formula	symmetry	theory	formation energy [eV atom⁻¹]
As2TeS2	Pnma	r2SCAN+rVV10	-0.04